First-principles data

r2SCAN+rVV10 predicts that a cluster of 5 zinc atoms on a bare (10-10)-oriented wurtzite ZnO substrate (lowest-energy non-flat-lying structure) has a shortest intracluster Zn–Zn distance of 2.40 angstrom, a shortest bond length to surface O of 1.97 angstrom, a cluster charge by Bader (QTAIM) partitioning of 1.03 e, a net Hirshfeld spin moment of the cluster of 0.0 μB and an adhesion energy of the cluster to the support, without cluster relaxation energy (positive = attractive) of 4.22 eV.

rev-vdW-DF2 predicts that an ordered monolayer of the phosphonic acid C4H11O3P (R-PO(OH)2 → RPO3H* + H*, R = butyl, H* on a surface anion) on uncovered β-Ga2O3 (010) surface (grafting density 4.37 molecules/nm², 3 per simulation cell) (remark: protons moved, so the layer isn't quite the equation's product) has a number of gauche defects in the chains of 0 per cell, an average number of bonds to the surface of 1.67 per molecule and an avg. bond length, adsorbate O to substrate Ga of 1.97 angstrom.

rev-vdW-DF2//r2SCAN+rVV10 gives the reaction O-TaCl4* + H2O → O-TaCl3(OH)* + HCl (co-reactant's ligand exchange; following O-H* + TaCl5 → O-TaCl4* + HCl; the grafted Ta is bonded to two O of the surface) on hydroxylated HfO2(-111) of the monoclinic phase, with 2.3 terminal and 2.3 bridging OH groups per nm² (cell area 1.31 nm²) (remark: not checked against measurements; includes a rearrangement of the surface; the reference surface relaxed to a lower form; the surface rearranged as it relaxed) a ΔE_ads of the pre-reaction complex (negative when bound) of -1.33 eV.

harmonic transition-state theory on rev-vdW-DF2 predicts that the reaction AlH3(N(CH3)3)* → AlH3* + N(CH3)3* on Al-terminated γ-TiAl(110) precovered with 6.6 I per nm² (supercell area of 1.37 nm²) (remark: this method missed its lab check on clean surfaces' barriers; the layer rearranges into a higher form than its reference, and a lower one may exist; it may split as it lands; the surface itself rearranges; may include a further rebuilding of the surface; no saddle, and the path may rise further; may be too fast, as any rise to the separated fragments isn't counted) has a lg(k_fwd/s⁻¹) at 200 °C of 3.0, a lg(k_fwd/s⁻¹) at 300 °C of 4.9 and a lg(k_fwd/s⁻¹) at 400 °C of 6.3.

r2SCAN+rVV10//rev-vdW-DF2 predicts that the reaction HCOOH* → HCO* + OH* on Mo(110) precovered with 1.1 PhMe per nm² (supercell area of 1.75 nm²) (remark: the same calculation in rev-vdW-DF2 missed its lab check on clean surfaces' barriers; any barrier to entering the layer is left out) has an energy of the activated complex relative to the reactant in the gas phase of -1.60 eV.

GGA-PBEsol predicts that trigermanium tetranitride in P63/m (β-Si3N4-type phase, tensile loading in the [2-1-10] direction, all other stresses zero) has a true tensile stress at 1% strain of 2.10 GPa, a true tensile stress at 2.5% strain of 5.44 GPa, a true tensile stress at 5% strain of 11.0 GPa, a true tensile stress at 7.5% strain of 16.7 GPa, a true tensile stress at 10% strain of 22.1 GPa and a true tensile stress at 12.5% strain of 27.1 GPa.

optB88-vdW//rev-vdW-DF2 gives the elementary step AlH(CH3)2* + * → AlH(CH3)* + CH3* on Al-terminated Ni2Al3(10-11) (remark: this method puts whole depositions too far uphill) a reaction energy with each species adsorbed separately of -0.41 eV.

r2SCAN molecular dynamics gives the recoil ejection of GeO from the surface of initially clean asymmetric-dimer Ge(100)-p(2×2) with O added to a coverage of 18.8 × 10¹⁴ atoms/cm² (kick along the outward normal to the group GeO as a whole with ligands that it shared with its neighbours, which has 3 Ge-O and 1 O-Ge bonds to the surface and whose Ge lies 1.11 Å below the highest atom, 1.28 nm² cell at 0 K, one trajectory after a recoil of 18.21 eV, the departing fragment being the kicked atoms with any ligands that hung on them, less any that have broken away) a sum of the atomic-sphere magnetic moments of the departing fragment at 100.11 fs of 0.04 μB, a sum of the atomic-sphere magnetic moments of the departing fragment at 134.23 fs of 0.00 μB and a sum of the atomic-sphere magnetic moments of the departing fragment at 181.9 fs of 0.00 μB.

PBEsol on HSE06 geometries gives the complex formed by a carbon-for-nitrogen substitution and a silicon-on-nitrogen antisite defect (C_N–Si_N) in beta-trisilicon tetranitride (charge +1, spin 1/2, on the N site with 3 Si at a mean 1.73 Å and the N site with 3 Si at a mean 1.73 Å, about C1 symmetry, nucleus: Si with 3 N at 1.71 to 1.72 Å and 1 Si at 2.21 Å, 2.21 Å from the atom with the most spin) (remark: this charge is never the stable one) a spin density integrated over the atom's Voronoi cell of 0.030 electrons.

PBEsol on r2SCAN+rVV10 geometries gives a short-circuited capacitor of tetragonal P4mm BaTiO3 (001) between a SrO-terminated SrRuO3(001) bottom electrode and a SrO-terminated SrVO3(001) top electrode (17 cation planes thick, ending in TiO2, cubic perovskite SrRuO3 and cubic perovskite SrVO3 strained to fit the film, abrupt single-domain model, polarized away from the top interface, reached by spontaneous reversal from the opposite polarity) (remark: not checked against measurements; sensitive to spin; a band edge is near the Fermi level in r2SCAN+rVV10, so carriers may spill into the film) an internal electric field along the film normal (positive along the polarization) of -1.1 MV/cm.

HSE06-D3(BJ)//r2SCAN+rVV10 gives the etch step (*O)SiF3 + CHF3(g) → *OCHF2 + SiF4(g) (CHF3 breaking the last Si-O back bond; once the site has reacted with 2 HF) on a-SiO2 with 4.1 F atoms/nm² (initial d(Si-F) = 1.56, 1.57, 1.57 Å and d(Si-O) = 1.60 Å at the reacting Si, 1.60 Å bond broken, cell area 1.45 nm²) (remark: one edge is a state of the slab's back; one patch of a glass that a learned potential made; one site of one small amorphous model; the surface is metastable, as it has a lower form) a calculated gap between the highest occupied and lowest unoccupied levels of the thin slab before reaction, including surface states of 7.71 eV, a slab HOMO energy vs. vacuum before the reaction step of -9.67 eV, a lowest unoccupied orbital energy of the initial slab on the absolute vacuum scale of -1.96 eV, a calculated electronic gap of the thin slab model at the TS geometry, counting surface states of 4.06 eV, a calculated gap between the highest occupied and lowest unoccupied levels of the thin slab, surface states included, after the step and loss of any gaseous product of 7.69 eV and a top of the slab's occupied states relative to vacuum at the end of the step, with any evolved gas removed of -9.50 eV.

r²SCAN gives an O atom (bonded to 2 Ga and 1 Zn; 2.39 Å from the defect) at interstitial H (charge +1; as a hydroxyl; nearest metals Ga at 2.4 Å, Ga at 2.4 Å, Ga at 2.4 Å, Ga at 2.5 Å and Ga at 2.9 Å) in amorphous gallium zinc oxide with an atomic Ga:Zn ratio of 5:1 (remark: such values missed their lab check; a learned potential made the glass) a ¹⁷O QCC (C_Q) of 5.68 MHz and an EFG tensor asymmetry of 0.62.